{"formula": "Ru(chd) adsorbed on Ru(10-15) precovered with 13.3 O per nm²", "case": "1.35 nm² cell, chd: 1,3-cyclohexadiene", "xc": "optB88-vdW//rev-vdW-DF2", "remark": "the same calculation in rev-vdW-DF2 missed its lab check on clean surfaces; the layer rearranges into a higher form than its reference, and a lower one may exist; the search may have missed a lower arrangement of the layer; it binds differently on the clean surface", "change in adsorption energy from the clean surface (positive if weaker) [eV]": 1.25}
{"formula": "C5H7O2⁻ binding to [Co(C5H7O2)(H2O)4]⁺ in water to give [Co(C5H7O2)2(H2O)2] with release of 2 H2O", "case": "ligand, in any protonation state: acetylacetonate", "xc": "PBE0-D3(BJ)/SMD//B3LYP-D4 with 12 explicit outer waters", "remark": "the same calculation in ωB97M-V/SMD missed its lab check; the method's mean absolute error on like measurements is 3.3 log units", "log10 of the binding constant at 25 °C": 9.1}
{"formula": "(110) surface of silicon with every outermost atom terminated by a single fluorine atom", "case": "etch step (*Si)(*SiF)2SiF + Cl2(g) → (*Si)(*SiF)SiClF + *SiClF (Cl2 breaking the Si-Si chain bond), computational cell spanning 1.25 nm² in the surface plane", "xc": "r2SCAN+rVV10", "length of the new Si-Cl bond in the product (shorter of two) [Å]": 2.03, "length of the new Si-Cl bond in the product (longer of two) [Å]": 2.03}
{"formula": "a-In–Ga–Zn–O with cation ratio In:Ga:Zn = 5:1:6", "case": "O atom (bonded to 3 In and 1 Zn; 2.93 Å from the defect) at an O vacancy holding two H (charge 0; as one H on metal and a hydroxyl; the missing O was bonded to 2 In and 1 Ga; nearest metals Ga at 1.9 Å, In at 2.3 Å, In at 2.5 Å, Zn at 3.2 Å and Zn at 3.8 Å)", "xc": "r2SCAN", "remark": "not checked against measurements; a learned potential made the glass; it may ionize in a larger cell; with the core hole its sign may differ", "initial-state O 1s binding-energy shift (relative to its element's mean in the defect-free film) [eV]": -0.01, "initial-state O 1s binding-energy shift (relative to the same atom without the defect) [eV]": -0.03}
{"formula": "monoclinic zirconium oxide", "sg": "P21/c, no. 14", "case": "substitutional Mn impurity at the Zr site (Mn_Zr), charge +2, spin 1/2, about C1 symmetry, nucleus: O with 1 Mn at 1.84 Å and 2 Zr at 2.11 to 2.19 Å, 1.84 Å from the atom with the most spin", "xc": "r2SCAN on HSE06 geometries", "remark": "the ground state is unsure; may be spin-contaminated", "quadrupole coupling eQVzz/h of ¹⁷O [MHz]": -4.19, "net spin on the atom (in its Voronoi cell) [electrons]": 0.045}
{"formula": "α-cristobalite SiO2(101) surface with 4.9 NH2 groups per nm²", "case": "Hf atom (bonded to 4 Cl, and to N and O of the surface) of intact adsorbed HfCl4, surface coverage 0.61 nm⁻²", "xc": "HSE06 ΔSCF on r2SCAN+rVV10 geometries", "remark": "its lab check passed, but had no case like this; one of several forms of this termination; the surface is metastable, as it has a lower form; its calibration, in a metal, may not carry over; less sure for a transition metal in a compound", "core-level Hf 4f7/2 binding energy (from the vacuum level of the adsorbate-free surface, calibrated to one measured line) [eV]": 21.86}
{"formula": "B-niobia", "sg": "C2/c, no. 15", "case": "K interstitial (K_i)", "xc": "DD-RSH-CAM", "remark": "a lower state may be missing; not converged with the cell's size; this method missed its lab check on levels", "zero phonon line (hole capture at charge 0) [eV]": 4.44, "relaxation energy (hole capture at charge 0) [eV]": 0.72, "mean phonon energy (hole capture at charge 0) [meV]": 91, "lower bound on the Huang Rhys factor (hole capture at charge 0)": 8.0, "classical barrier to nonradiative capture (hole capture at charge 0) [eV]": 4.77, "emission peak if radiative (hole capture at charge 0) [eV]": 3.72}
{"formula": "4H-silicon carbide", "case": "C–C defect pair (C_i–C_i), global-minimum configuration found for each charge state", "xc": "HSE06", "remark": "not checked against measurements", "change in formation energy at a hydrostatic volume change of -1.5% (charge +2, Fermi level at the valence band top) [meV]": 426, "change in formation energy at a hydrostatic volume change of +1.5% (charge +2, Fermi level at the valence band top) [meV]": -412, "change in formation energy at -2% biaxial strain in the (001) plane (charge +2, Fermi level at the valence band top) [meV]": 1582, "change in formation energy at +2% biaxial strain in the (001) plane (charge +2, Fermi level at the valence band top) [meV]": -1176, "change in formation energy at -1% strain under uniaxial stress along [100] in the most favourable orientation (charge +2, Fermi level at the valence band top) [meV]": 203, "change in formation energy at +1% strain under uniaxial stress along [100] in the most favourable orientation (charge +2, Fermi level at the valence band top) [meV]": -306}
{"formula": "second intermediate of Ge–Si bond hydrolysis assisted by NH3 in Ge(SiH3)2(OH)–SiH3 (SiGe cluster model) in aqueous solution", "case": "3 further explicit waters, etchant at 1 mol/L, associative path; at this point: with the bond broken and a new group on the center", "xc": "ωB97M-V/SMD//B3LYP-D4", "intrinsic atomic orbital charge on the central Ge [e]": 0.83, "intrinsic atomic orbital charge on the leaving Si [e]": -0.28}
{"formula": "corundum (aluminium oxide)", "case": "C–F defect pair (C_O–F_O), charge +1, spin 1, about C1 symmetry, nucleus: O with 4 Al at 1.84 to 2.01 Å, 2.73 Å from the atom with the most spin", "xc": "DD-PBE0 on HSE06 geometries", "remark": "the ground state is unsure", "isotropic ¹⁷O hyperfine coupling a [MHz]": -13.3, "axial ¹⁷O hyperfine coupling b (A∥ = a + 2b) [MHz]": -3.51, "quadrupole coupling eQVzz/h of ¹⁷O [MHz]": 2.40, "net spin on the atom (in its Voronoi cell) [electrons]": 0.043}
{"formula": "P63mc AlN containing 3.0×10²¹ cm⁻³ of C_Al substitutional defects (6.25% of Al sites)", "case": "neutral dopant superlattice, lattice fixed at the undoped r2SCAN value, C_s site, without SOC", "xc": "TASK on r2SCAN geometries", "remark": "not checked against measurements; other states lie between the host-like edges", "theoretical gap between the doped cell's filled and empty bands (at the sampled k-points) [eV]": 2.181}
{"formula": "AlCl3(ads) → AlCl2(ads) + Cl(ads) on acac-precovered (2.5 nm⁻²) Al/Sc-terminated Al3Sc(111)", "case": "2.03 nm² cell, acac: acetylacetonate", "xc": "harmonic transition-state theory on optB88-vdW//rev-vdW-DF2", "remark": "the same calculation in rev-vdW-DF2 missed its lab check on clean surfaces' barriers; the layer rearranges into a higher form than its reference, and a lower one may exist; the barrier may be too high, as the path starts above the reactants' lowest state; may be too fast, as any rise to the separated fragments isn't counted", "log10 of the forward rate constant in s⁻¹ (200 °C)": 5.6, "log10 of the forward rate constant in s⁻¹ (300 °C)": 6.8, "log10 of the forward rate constant in s⁻¹ (400 °C)": 7.6}